{"compound": "[Ta(C6H5O7)(OH)3]⁻ = [TaO(C6H5O7)(OH)2]²⁻ + H⁺ (aqueous)", "system": "ligand, in any protonation state: citrate", "method": "r2SCAN-D4/SMD//B3LYP-D4 with no outer waters and a literature proton hydration energy", "remark": "the same calculation in ωB97M-V/SMD missed its lab check; the method's mean absolute error on like measurements is 4.0 log units", "pKa (25 °C)": 7.4}
{"compound": "Cl-terminated m-HfO2(-111) (9.2 Cl nm⁻²)", "system": "reaction Hf(CF3COO)3* + Cl* → Hf vacancy + HfCl(CF3COO)3(g) at a top Hf atom (originally bonded to 4 O and 3 Cl), 1.31 nm² cell", "method": "HSE06-D3(BJ)//r2SCAN+rVV10", "remark": "not checked against measurements; includes the strain of a crowded layer; may include a rearrangement of the surface", "E_des(etch product) [eV]": 3.21}
{"compound": "Ti-O bond breaking by HF2⁻(aq) in TiO2 modeled as a Ti(OH)3-OTi(OH)3 cluster", "system": "4 further explicit waters, etchant at 1 mol/L, a path on which the metal first binds the new group", "method": "ωB97M-V/C-PCM//B3LYP-D4", "remark": "this method missed its lab check; includes the metal's uptake of water; the metal may hold too few waters; forms with a further bridge, which can be much lower, were left out", "Gibbs energy ΔG of the post-reactive complex relative to the reactants at infinite separation (25 °C) [kJ mol⁻¹]": -29.5}
{"compound": "cubic GaAs", "system": "Cu–O complex (Cu_{Ga}–O_{As}), charge -1, atom: O with 3 Ga at 2.01 Å, part of the defect", "method": "PBEsol ΔSCF on r2SCAN geometries", "remark": "such values missed their lab check; one k-point can split like atoms by about 0.3 eV; less sure, as charge may have moved towards the hole", "O 1s core-level binding energy shift relative to substitutional O on the As site in charge state +1 [eV]": -0.40}
{"compound": "gas-phase oxidative addition Mo(EtCp)2 + CH3CH2I → Mo(C2H5)(EtCp)2I", "method": "PBE0-D3(BJ)//ωB97X-D3(BJ)", "remark": "the same calculation in ωB97M-V missed its lab check on transition metals' reaction enthalpies", "heat of reaction ΔH at 298 K [kJ mol⁻¹]": -155.1}
{"compound": "MoP", "space_group": "P-6m2", "system": "solute Pd atoms, rich limits set by the pure elements or spontaneous vacancies, ignoring other compounds", "method": "PBEsol on r2SCAN geometries", "remark": "not checked against measurements", "equilibrium activation energy for diffusion by the interstitial mechanism, relative to its most stable site (Mo-rich limit) [eV]": 5.13, "equilibrium activation energy for diffusion by the interstitial mechanism, relative to its most stable site (P-rich limit) [eV]": 6.64}
{"compound": "gas-phase dissociative electron attachment e⁻ + V(O)Et3 → VEt3 + O⁻", "method": "B2GP-PLYP-D3(BJ)//ωB97X-D3(BJ)", "remark": "not checked against measurements", "thermochemical threshold at 0 K [eV]": 5.92}
{"compound": "the aqueous cleavage of the Si-O bond of SiF3-OSi(OH)3 (a cluster model of SiO2) by OH⁻", "system": "1 further explicit water, etchant at 1 mol/L, associative path", "method": "r2SCAN-D4/SMD//B3LYP-D4", "remark": "this method missed its lab check; with so few waters the barrier may be far off", "ΔG‡ at 25 °C (maximum rise in G from the reactants or any prior minimum) [kJ mol⁻¹]": 81.8, "log10 of the per-bond transition state theory rate in s⁻¹ at 25 °C in 1 M etchant": -1.5}
{"compound": "yttrium-doped Hf0.25Zr0.75O2 in the polar Pca2_1 phase, Y on 6.25% of cation sites with compensating V_O on 1.56% of O sites", "system": "stress-free, one quasi-random Zr23Hf7Y2O63 cell, single domain, axis 1 the long one and 3 along the polarization as counted from fluorite", "method": "DFT (PBEsol)", "remark": "not checked against measurements", "d33 piezoelectric coefficient [pm/V]": -2.3, "d31 piezoelectric coefficient [pm/V]": -1.4, "d32 piezoelectric coefficient [pm/V]": -3.0, "d15 piezoelectric coefficient [pm/V]": -2.4, "d24 piezoelectric coefficient [pm/V]": 9.1, "d33,f (clamped film, along c) [pm/V]": -3.78}
{"compound": "neodymium-doped HfO2 in the polar Pca2_1 phase, Nd on 6.25% of cation sites with compensating V_O on 1.56% of O sites", "system": "clamped to the polar phase's (111) plane at -2% biaxial strain, in its own lowest orientation, one quasi-random Hf30Nd2O63 cell", "method": "DFT (PBEsol)", "remark": "not checked against measurements", "ΔE relative to the polar Pca2_1 film [meV per formula unit]": -0.9}
{"compound": "first transition state (TS1) in the aqueous reaction of F⁻ with In(NH2)2(NH3)-NHIn(NH2)2(NH3) (InN model cluster, In-N scission)", "system": "3 further explicit waters, etchant at 1 mol/L, a path on which the metal first binds the new group; at this point: In-F forms", "method": "ωB97M-V/SMD//B3LYP-D4", "Wiberg bond index of the In–N bond to the leaving group": 0.38, "IAO-derived charge of the indium center [e]": 1.41, "leaving-nitrogen IAO charge [e]": -1.02, "In-F WBO (bond being formed)": 0.12}
{"compound": "aq. HO2⁻ oxidation of SiH(SiH3)2-SiH3 (Si-Si bond, Si cluster model)", "system": "no further explicit waters, etchant at 1 mol/L, multistep oxidation", "method": "PBE0-D3(BJ)/SMD//B3LYP-D4", "remark": "this method missed its lab check; no saddle was found, so a constrained structure stands in for it; in ωB97M-V/SMD it lies below a neighboring minimum, so is no barrier from that side; with so few waters the separated reactants lie too high, so the etchant seems too reactive", "activation free energy from the separated reactants to the first transition state (Si–O bond formation) at 25 °C [kJ mol⁻¹]": 25.0}
{"compound": "wurtzite GaN with Ca on 12.5% of the cation sites and Ge on 12.5% of the cation sites", "system": "stress-free, one quasi-random Ga36Ca6Ge6N48 cell", "method": "r2SCAN+rVV10", "mean Bader net atomic charge on gallium [e]": 1.65, "mean Bader net atomic charge on germanium [e]": 2.04, "mean Bader net atomic charge on calcium [e]": 1.44, "mean Bader net atomic charge on nitrogen [e]": -1.67}
{"compound": "aqueous conversion of [Sc(C6H6O7)(H2O)4]⁺ (distorted pentagonal bipyramidal, singlet, ligand bound by 1 alcohol OH and 2 carboxyl O, protonated at carboxyl O and coordinated alcohol O) to [Sc(C6H6O7)(H2O)5]⁺ (capped trigonal prismatic, singlet, ligand bound by 2 carboxyl O, protonated at alcohol O and carboxyl O)", "system": "balanced by liquid water; ligand, in any protonation state: citrate", "method": "r2SCAN-D4/SMD//B3LYP-D4 with no outer waters", "remark": "not checked against measurements", "standard Gibbs energy change (ΔG°, 25 °C) [kJ mol⁻¹]": 22.3}
{"compound": "dangling bond of Si3≡Si• type near the Si(001)/HfO2 interface", "system": "0.6 Å into the Si from interface 1, the upper (001) face of Si against HfO2, total charge 0, reaction: Si-H + NH3 → Si-NH2 + H2", "method": "HISS + transition-state theory with a kT/h prefactor", "remark": "one path at one site in one model; the bonds that change differ from those named; not checked against measurements", "base-10 logarithm of the zero-point-corrected forward rate in s⁻¹ at 125 °C": 9.9, "base-10 logarithm of the zero-point-corrected forward rate in s⁻¹ at 400 °C": 11.3, "common logarithm of the zero-point-corrected back-reaction rate in s⁻¹ at 125 °C": 4.9, "common logarithm of the zero-point-corrected back-reaction rate in s⁻¹ at 400 °C": 8.4}
{"compound": "4H-SiC", "system": "Ga–C complex (Ga_{Si}–C_{i}), 4H polytype, charge 0, spin 1/2, on the quasi-cubic site of Si, about Cs symmetry, nucleus: Si with 4 C at 1.86 to 1.90 Å, 3.27 Å from the atom with the most spin, mean of 2 alike", "method": "hybrid DFT (HSE06)", "remark": "rough, as it's sensitive to the k-mesh; the isotropic part lacks core polarization", "²⁹Si HFC Axx (principal value of smallest magnitude) [MHz]": -11.1, "intermediate-magnitude principal value of the ²⁹Si hyperfine tensor [MHz]": -11.3, "²⁹Si A-tensor eigenvalue of greatest magnitude [MHz]": -11.7}
{"compound": "zinc-blende GaP", "space_group": "F-43m", "system": "N on P's site next to O on P's site, charge -1, atom: Ga with 1 O at 2.02 Å, 2 P at 2.43 to 2.46 Å and 1 Ga at 2.62 Å, 2.0 Å from the defect", "method": "r2SCAN ΔSCF", "remark": "such values missed their lab check, which had only other elements; one k-point can split like atoms by about 0.3 eV", "change in gallium 2p binding energy from its perfect-crystal value [eV]": -0.39, "initial-state contribution to the Ga 2p core-level shift relative to the perfect crystal [eV]": -0.48, "final-state contribution to the Ga 2p core-level shift relative to the perfect crystal [eV]": 0.09}
{"compound": "F/W(110) at a coverage of 7.1 atoms/nm²", "system": "recoil ejection of WF from the surface, kick along the outward normal to the group WF as a whole with ligands that it shared with its neighbours, which has 10 W-W, 1 W-F and 1 F-W bonds to the surface and whose W lies 1.55 Å below the highest atom, 0.85 nm² cell at 0 K, one trajectory after a recoil of 11.99 eV", "method": "r2SCAN molecular dynamics", "magnetic moment summed over the atomic spheres of the WF at 16.02 fs [μ_B]": 0.00, "magnetic moment summed over the atomic spheres of the WF at 33.33 fs [μ_B]": 0.00, "magnetic moment summed over the atomic spheres of the WF at 51.21 fs [μ_B]": 1.60, "magnetic moment summed over the atomic spheres of the WF at 74.23 fs [μ_B]": 2.67, "magnetic moment summed over the atomic spheres of the WF at 100.27 fs [μ_B]": 3.05, "magnetic moment summed over the atomic spheres of the WF at 134.67 fs [μ_B]": 3.56}
{"compound": "non-crystalline In-Zn oxide of metal composition In:Zn = 5:1", "system": "In atom (bonded to 6 O; 3.83 Å from the defect) at an O vacancy (charge +2; the missing O was bonded to 3 In and 1 Zn; nearest metals Zn at 1.3 Å, In at 2.3 Å, In at 2.4 Å, In at 2.9 Å and Zn at 3.2 Å)", "method": "HSE06 on r2SCAN geometries", "remark": "such values missed their lab check, which had only other elements; a learned potential made the glass; includes a lasting rearrangement of the glass", "C_Q(¹¹⁵In) [MHz]": 176}
{"compound": "amorphous In-Ga oxide (In:Ga = 1:2)", "system": "O atom (bonded to 1 In and 2 Ga; 3.69 Å from the defect) at interstitial H (charge -1; as a hydroxyl; nearest metals Ga at 2.4 Å, Ga at 2.5 Å, Ga at 2.7 Å, Ga at 2.8 Å and In at 3.2 Å)", "method": "LAK on r2SCAN geometries", "remark": "such values missed their lab check; a learned potential made the glass; it may ionize in a larger cell; metals trap two of the electrons, and in HSE06 such forms are almost never as stable as charge +1", "¹⁷O quadrupolar coupling constant C_Q [MHz]": 5.31}
{"compound": "reaction Al(CH3O)(CH3)* → Al(CH3)* + CH3O* on Al-terminated D0₂₃-ZrAl3(110)", "method": "harmonic transition-state theory on rev-vdW-DF2", "remark": "this method missed its lab check on barriers", "log10 of the forward rate coefficient in s⁻¹ at 200 °C": 6.0, "log10 of the forward rate coefficient in s⁻¹ at 300 °C": 7.1, "log10 of the forward rate coefficient in s⁻¹ at 400 °C": 7.8, "log₁₀(k_−1/s⁻¹), reverse step, per site with θ = 1 for each reacting adsorbate, T = 300 °C": 8.2}
{"compound": "V adatom on Au(111)", "method": "RPBE", "remark": "the same calculation in r2SCAN+rVV10 missed its lab check on barriers", "Ea for hopping along the fast-diffusion direction [eV]": 0.023, "exchange diffusion barrier with a surface atom [eV]": 0.245}
{"compound": "WN", "space_group": "Pm-3m", "system": "dissolved V, rich limits set by the pure elements or spontaneous vacancies, ignoring other compounds", "method": "optB86b-vdW on r2SCAN geometries", "remark": "not checked against measurements; this route is in doubt", "equilibrium activation energy for diffusion by the interstitial mechanism, relative to its most stable site (W-rich limit) [eV]": 6.55, "equilibrium activation energy for diffusion by the interstitial mechanism, relative to its most stable site (N-rich limit) [eV]": 6.61}
{"compound": "Al2SiO5 (amorphous)", "system": "reaction Si-O + HCl → Si-Cl + H-O of one molecule with one Si-O bond, at one 1.57 Å bond picked for a low transition state, with the attacked Si bonded to 4 O, and the leaving O to 1 Si and 1 Al at an angle of 134° to the bond", "method": "PBE0-D3(BJ) on r2SCAN+rVV10 geometries", "remark": "a learned potential made the glass; the attacked bond doesn't fully break", "theoretical HOMO–LUMO gap of the transition-state cell at Γ [eV]": 5.95, "theoretical zone-center band gap of the reacted supercell [eV]": 6.54}